We ran r²SCAN on the 13 O atoms (those within 4 Å of the defect) at an O vacancy holding one H (charge +1; as H on metal; the missing O was bonded to 4 In; nearest metals In at 1.9 Å, In at 2.2 Å, In at 2.5 Å, Zn at 2.9 Å and In at 2.9 Å) in amorphous indium zinc oxide with an atomic In:Zn ratio of 1:2 (remark: not checked against measurements; a learned potential made the glass; without the cell's charged background, about 0.2 eV higher per unit of positive charge) and found that its mean initial-state O 1s binding-energy shift (relative to the same atoms without the defect) is 0.08 eV.
We ran r²SCAN on the 11 non-hydroxyl O atoms (those within 4 Å of the defect) at interstitial H (charge -1; as a hydroxyl; nearest metals Ga at 2.3 Å, Ga at 2.8 Å, In at 3.3 Å, In at 3.3 Å and In at 3.6 Å) in a-InGaZnO4 cooled at a rate of 270 × 10¹² K/s (remark: not checked against measurements; a learned potential made the glass; metals trap two of the electrons, and in HSE06 such forms are almost never as stable as charge +1; without the cell's charged background, about 0.2 eV higher per unit of positive charge) and found that its mean initial-state O 1s binding-energy shift (relative to the same atoms without the defect) is -0.06 eV.
When the model's 20 O atoms bonded to two Hf and one Ta in the monoclinic HfO2(001) in a stack of TaC(001)/monoclinic HfO2(001)/TaC(001) is calculated with PBEsol on r2SCAN geometries (remark: atoms' shifts narrowly missed their lab check; one small model of the interface; the shift's zero is unsure by a few tenths of an eV), the mean initial-state O 1s binding-energy shift (relative to the mean line 3 to 5.5 Å from the metal in the monoclinic HfO2(001)) is -0.31 eV, the lowest initial-state O 1s binding-energy shift (relative to the mean line 3 to 5.5 Å from the metal in the monoclinic HfO2(001)) is -0.55 eV and the highest initial-state O 1s binding-energy shift (relative to the mean line 3 to 5.5 Å from the metal in the monoclinic HfO2(001)) is -0.01 eV.
We ran r²SCAN on the 12 non-hydroxyl O atoms (those within 4 Å of the defect) at interstitial H (charge +1; as a hydroxyl; nearest metals Zn at 2.3 Å, Ga at 2.4 Å, Ga at 2.7 Å, Zn at 2.9 Å and Zn at 3.1 Å) in a-In–Ga–Zn–O with cation ratio In:Ga:Zn = 1:1:2 (remark: not checked against measurements; a learned potential made the glass; includes a lasting rearrangement of the glass; without the cell's charged background, about 0.2 eV higher per unit of positive charge) and found that its mean initial-state O 1s binding-energy shift (relative to the same atoms without the defect) is 0.24 eV.
When the 10 O atoms (those within 4 Å of the defect) at an O vacancy holding one H (charge +1; as H on metal; the missing O was bonded to 4 Zn; nearest metals Zn at 1.7 Å, Zn at 2.1 Å, Zn at 2.8 Å, Zn at 3.2 Å and Zn at 3.6 Å) in amorphous Ga-Zn oxide (Ga:Zn = 1:5) is calculated with r²SCAN (remark: not checked against measurements; a learned potential made the glass; includes a lasting rearrangement of the glass; without the cell's charged background, about 0.2 eV higher per unit of positive charge), the mean initial-state O 1s binding-energy shift (relative to the same atoms without the defect) is 0.13 eV.
When the 13 O atoms (those within 4 Å of the defect) at interstitial H (charge -1; as H on metal; nearest metals In at 1.8 Å, In at 2.0 Å, In at 2.2 Å, In at 3.0 Å and In at 3.4 Å) in amorphous In2O3 is calculated with r²SCAN (remark: not checked against measurements; a learned potential made the glass; usually not the lowest form at this charge; includes a lasting rearrangement of the glass; without the cell's charged background, about 0.2 eV higher per unit of positive charge), the mean initial-state O 1s binding-energy shift (relative to the same atoms without the defect) is -0.11 eV.
We ran r²SCAN on the 11 non-hydroxyl O atoms (those within 4 Å of the defect) at interstitial H (charge -1; as a hydroxyl; nearest metals Zn at 2.4 Å, Ga at 2.5 Å, Zn at 3.0 Å, In at 3.2 Å and Ga at 3.3 Å) in a-In–Ga–Zn–O with cation ratio In:Ga:Zn = 4:2:3 (remark: not checked against measurements; a learned potential made the glass; it may ionize in a larger cell; metals trap two of the electrons, and in HSE06 such forms are almost never as stable as charge +1; includes a lasting rearrangement of the glass; without the cell's charged background, about 0.2 eV higher per unit of positive charge) and found that its mean initial-state O 1s binding-energy shift (relative to the same atoms without the defect) is -0.14 eV.
We ran r²SCAN on the 12 O atoms (those within 4 Å of the defect) at interstitial H (charge -1; as H on metal; nearest metals Ga at 1.6 Å, In at 2.2 Å, Zn at 3.2 Å, Zn at 3.3 Å and Zn at 3.3 Å) in a-In–Ga–Zn–O with cation ratio In:Ga:Zn = 3:1:2 (remark: not checked against measurements; a learned potential made the glass; usually not the lowest form at this charge; without the cell's charged background, about 0.2 eV higher per unit of positive charge) and found that its mean initial-state O 1s binding-energy shift (relative to the same atoms without the defect) is 0.00 eV.
When the 12 O atoms (those within 4 Å of the defect) at an O vacancy (charge 0; the missing O was bonded to 1 In and 2 Ga; nearest metals Ga at 1.4 Å, In at 1.9 Å, Ga at 2.0 Å, In at 3.5 Å and In at 3.6 Å) in a-In–Ga–Zn–O with cation ratio In:Ga:Zn = 4:1:1 is calculated with r²SCAN (remark: not checked against measurements; a learned potential made the glass), the mean initial-state O 1s binding-energy shift (relative to the same atoms without the defect) is 0.05 eV.
We ran r²SCAN on the 12 non-hydroxyl O atoms (those within 4 Å of the defect) at interstitial H (charge -1; as a hydroxyl; nearest metals In at 2.6 Å, In at 2.6 Å, Zn at 2.7 Å, Zn at 2.8 Å and Zn at 3.0 Å) in a-In–Ga–Zn–O with cation ratio In:Ga:Zn = 2:1:2 (remark: not checked against measurements; a learned potential made the glass; it may ionize in a larger cell; metals trap two of the electrons, and in HSE06 such forms are almost never as stable as charge +1; includes a lasting rearrangement of the glass; without the cell's charged background, about 0.2 eV higher per unit of positive charge) and found that its mean initial-state O 1s binding-energy shift (relative to the same atoms without the defect) is -0.03 eV.
When the 17 O atoms (those within 4 Å of the defect) at an O vacancy holding two H (charge 0; as two H on metals; the missing O was bonded to 2 In and 2 Zn; nearest metals Zn at 1.9 Å, In at 2.2 Å, Zn at 2.5 Å, In at 2.5 Å and Zn at 3.0 Å) in amorphous In-Ga-Zn oxide (In:Ga:Zn = 3:1:1) is calculated with r²SCAN (remark: not checked against measurements; a learned potential made the glass), the mean initial-state O 1s binding-energy shift (relative to the same atoms without the defect) is 0.09 eV.
When the 11 O atoms (those within 4 Å of the defect) at an O vacancy (charge 0; the missing O was bonded to 4 In; nearest metals In at 2.0 Å, In at 2.0 Å, In at 2.5 Å, In at 3.0 Å and Zn at 3.4 Å) in a-In–Ga–Zn–O with cation ratio In:Ga:Zn = 10:1:1 is calculated with r²SCAN (remark: not checked against measurements; a learned potential made the glass; it may ionize in a larger cell), the mean initial-state O 1s binding-energy shift (relative to the same atoms without the defect) is 0.07 eV.
We ran PBEsol on HSE06 geometries on the model's 4 O atoms bonded to two In and one Zn in the amorphous In3GaZn2O8 in a stack of amorphous HfO2 on amorphous In3GaZn2O8 (remark: atoms' shifts narrowly missed their lab check; one small model of the interface) and found that its mean initial-state O 1s binding-energy shift (relative to the mean line inside the amorphous In3GaZn2O8) is -0.33 eV, its lowest initial-state O 1s binding-energy shift (relative to the mean line inside the amorphous In3GaZn2O8) is -0.49 eV and its highest initial-state O 1s binding-energy shift (relative to the mean line inside the amorphous In3GaZn2O8) is 0.03 eV.
When the 12 O atoms (those within 4 Å of the defect) at an O vacancy (charge +2; the missing O was bonded to 4 In; nearest metals In at 2.1 Å, In at 2.2 Å, In at 2.6 Å, In at 2.9 Å and In at 3.5 Å) in a-In–Ga–Zn–O with cation ratio In:Ga:Zn = 2:1:1 is calculated with r²SCAN (remark: not checked against measurements; a learned potential made the glass; without the cell's charged background, about 0.2 eV higher per unit of positive charge), the mean initial-state O 1s binding-energy shift (relative to the same atoms without the defect) is 0.08 eV.
When the model's 5 O atoms bonded to two Si and one La in the amorphous SiO2 in a stack of amorphous La2O3 on amorphous SiO2 is calculated with PBEsol on HSE06 geometries (remark: atoms' shifts narrowly missed their lab check; one small model of the interface; includes this model's interface dipole), the mean initial-state O 1s binding-energy shift (relative to the mean line inside the amorphous La2O3) is 1.73 eV, the lowest initial-state O 1s binding-energy shift (relative to the mean line inside the amorphous La2O3) is 1.25 eV and the highest initial-state O 1s binding-energy shift (relative to the mean line inside the amorphous La2O3) is 2.25 eV.
When the 12 non-hydroxyl O atoms (those within 4 Å of the defect) at interstitial H (charge -1; as a hydroxyl; nearest metals In at 2.6 Å, In at 2.6 Å, Zn at 2.7 Å, In at 2.7 Å and Zn at 2.7 Å) in amorphous indium zinc oxide with an atomic In:Zn ratio of 1:1 is calculated with r²SCAN (remark: not checked against measurements; a learned potential made the glass; the structure isn't a minimum in HSE06; it may ionize in a larger cell; metals trap two of the electrons, and in HSE06 such forms are almost never as stable as charge +1; includes a lasting rearrangement of the glass; without the cell's charged background, about 0.2 eV higher per unit of positive charge), the mean initial-state O 1s binding-energy shift (relative to the same atoms without the defect) is -0.24 eV.
We ran PBEsol on HSE06+D3(BJ) geometries on the model's 6 O atoms bonded to two Al in the amorphous Al2O3 in a stack of a-Al2O3 on monolayer MoS2 (remark: atoms' shifts narrowly missed their lab check; one small model of the interface) and found that its mean initial-state O 1s binding-energy shift (relative to the mean line inside the amorphous Al2O3) is -0.95 eV, its lowest initial-state O 1s binding-energy shift (relative to the mean line inside the amorphous Al2O3) is -1.30 eV and its highest initial-state O 1s binding-energy shift (relative to the mean line inside the amorphous Al2O3) is -0.56 eV.
We ran r²SCAN on the 13 O atoms (those within 4 Å of the defect) at an O vacancy holding one H (charge -1; as H on metal; the missing O was bonded to 3 Ga; nearest metals Ga at 1.9 Å, Ga at 1.9 Å, Ga at 2.3 Å, Zn at 3.2 Å and Ga at 3.3 Å) in amorphous gallium zinc oxide with an atomic Ga:Zn ratio of 2:1 (remark: not checked against measurements; a learned potential made the glass; metals trap two of the electrons, and in HSE06 such forms are almost never as stable as charge +1; without the cell's charged background, about 0.2 eV higher per unit of positive charge) and found that its mean initial-state O 1s binding-energy shift (relative to the same atoms without the defect) is 0.19 eV.
When the 18 non-hydroxyl O atoms (those within 4 Å of the defect) at an O vacancy holding two H (charge +2; as one H on metal and a hydroxyl; the missing O was bonded to 1 In and 2 Ga; nearest metals Ga at 1.7 Å, Ga at 2.2 Å, In at 2.4 Å, In at 3.2 Å and Ga at 3.4 Å) in amorphous indium gallium oxide with an atomic In:Ga ratio of 3:1 is calculated with r²SCAN (remark: not checked against measurements; a learned potential made the glass; includes a lasting rearrangement of the glass; without the cell's charged background, about 0.2 eV higher per unit of positive charge), the mean initial-state O 1s binding-energy shift (relative to the same atoms without the defect) is 0.14 eV.
When the 13 O atoms (those within 4 Å of the defect) at an O vacancy (charge 0; the missing O was bonded to 3 Ga; nearest metals Ga at 1.5 Å, Ga at 1.6 Å, Ga at 2.2 Å, Ga at 3.4 Å and Ga at 3.5 Å) in amorphous Ga2O3 is calculated with r²SCAN (remark: not checked against measurements; a learned potential made the glass), the mean initial-state O 1s binding-energy shift (relative to the same atoms without the defect) is -0.11 eV.
When the model's 9 O atoms bonded to two Zn, one Ga and one In in the amorphous InGaZnO4 in a stack of model 2 of an amorphous SiO2 film on amorphous InGaZnO4 is calculated with PBEsol on HSE06 geometries (remark: atoms' shifts narrowly missed their lab check; one small model of the interface), the mean initial-state O 1s binding-energy shift (relative to the mean line inside the amorphous InGaZnO4) is -0.10 eV, the lowest initial-state O 1s binding-energy shift (relative to the mean line inside the amorphous InGaZnO4) is -0.41 eV and the highest initial-state O 1s binding-energy shift (relative to the mean line inside the amorphous InGaZnO4) is 0.41 eV.
When the 11 O atoms (those within 4 Å of the defect) at an O vacancy holding one H (charge +1; as H on metal; the missing O was bonded to 3 In; nearest metals In at 1.8 Å, In at 2.1 Å, In at 3.5 Å, In at 3.6 Å and In at 3.6 Å) in amorphous In-Zn oxide (In:Zn = 2:1) is calculated with r²SCAN (remark: not checked against measurements; a learned potential made the glass; includes a lasting rearrangement of the glass; without the cell's charged background, about 0.2 eV higher per unit of positive charge), the mean initial-state O 1s binding-energy shift (relative to the same atoms without the defect) is 0.06 eV.
We ran r²SCAN on the 12 non-hydroxyl O atoms (those within 4 Å of the defect) at interstitial H (charge -1; as a hydroxyl; nearest metals Zn at 2.6 Å, In at 2.8 Å, In at 2.9 Å, In at 3.1 Å and In at 3.1 Å) in a-In–Ga–Zn–O with cation ratio In:Ga:Zn = 5:1:3 (remark: not checked against measurements; a learned potential made the glass; metals trap two of the electrons, and in HSE06 such forms are almost never as stable as charge +1; includes a lasting rearrangement of the glass; without the cell's charged background, about 0.2 eV higher per unit of positive charge) and found that its mean initial-state O 1s binding-energy shift (relative to the same atoms without the defect) is -0.16 eV.
When the 13 non-hydroxyl O atoms (those within 4 Å of the defect) at interstitial H (charge +1; as a hydroxyl; nearest metals Zn at 2.2 Å, Zn at 2.5 Å, In at 2.6 Å, In at 2.7 Å and Ga at 2.9 Å) in a-In–Ga–Zn–O with cation ratio In:Ga:Zn = 5:1:6 is calculated with r²SCAN (remark: not checked against measurements; a learned potential made the glass; without the cell's charged background, about 0.2 eV higher per unit of positive charge), the mean initial-state O 1s binding-energy shift (relative to the same atoms without the defect) is 0.14 eV.
When the 10 O atoms (those within 4 Å of the defect) at an O vacancy (charge 0; the missing O was bonded to 1 Ga and 2 Zn; nearest metals Ga at 1.5 Å, Zn at 1.6 Å, Zn at 2.6 Å, Ga at 2.9 Å and Zn at 3.7 Å) in a-In–Ga–Zn–O with cation ratio In:Ga:Zn = 1:3:6 is calculated with r²SCAN (remark: not checked against measurements; a learned potential made the glass; includes a lasting rearrangement of the glass), the mean initial-state O 1s binding-energy shift (relative to the same atoms without the defect) is -0.16 eV.
When the 15 O atoms (those within 4 Å of the defect) at an O vacancy holding one H (charge +1; as H on metal; the missing O was bonded to 1 In and 2 Zn; nearest metals Zn at 2.0 Å, Zn at 2.2 Å, In at 2.5 Å, Zn at 3.0 Å and In at 3.1 Å) in a-In–Ga–Zn–O with cation ratio In:Ga:Zn = 2:1:3 is calculated with r²SCAN (remark: not checked against measurements; a learned potential made the glass; without the cell's charged background, about 0.2 eV higher per unit of positive charge), the mean initial-state O 1s binding-energy shift (relative to the same atoms without the defect) is 0.00 eV.
When the model's 4 O atoms bonded to one Hf and one Si in the amorphous SiO2 on the channel's upper face in a stack of HfO2/SiO2 on Si(001) (model 2) is calculated with PBEsol on HSE06 geometries (remark: atoms' shifts narrowly missed their lab check; one small model of the interface), the mean initial-state O 1s binding-energy shift (relative to the mean line inside the amorphous SiO2 on the channel's upper face) is -0.65 eV, the lowest initial-state O 1s binding-energy shift (relative to the mean line inside the amorphous SiO2 on the channel's upper face) is -0.86 eV and the highest initial-state O 1s binding-energy shift (relative to the mean line inside the amorphous SiO2 on the channel's upper face) is -0.25 eV.
We ran r²SCAN on the 11 O atoms (those within 4 Å of the defect) at interstitial H (charge -1; as H on metal; nearest metals Zn at 1.6 Å, Ga at 2.6 Å, Zn at 2.6 Å, Zn at 3.0 Å and Ga at 3.1 Å) in amorphous Ga-Zn oxide (Ga:Zn = 1:1) (remark: not checked against measurements; a learned potential made the glass; usually not the lowest form at this charge; without the cell's charged background, about 0.2 eV higher per unit of positive charge) and found that its mean initial-state O 1s binding-energy shift (relative to the same atoms without the defect) is -0.10 eV.
We ran r²SCAN on the 10 non-hydroxyl O atoms (those within 4 Å of the defect) at interstitial H (charge -1; as a hydroxyl; nearest metals Ga at 2.3 Å, In at 2.6 Å, In at 2.7 Å, Ga at 2.7 Å and In at 2.9 Å) in a-In–Ga–Zn–O with cation ratio In:Ga:Zn = 2:2:1 (remark: not checked against measurements; a learned potential made the glass; the structure isn't a minimum in HSE06; metals trap two of the electrons, and in HSE06 such forms are almost never as stable as charge +1; without the cell's charged background, about 0.2 eV higher per unit of positive charge) and found that its mean initial-state O 1s binding-energy shift (relative to the same atoms without the defect) is 0.02 eV.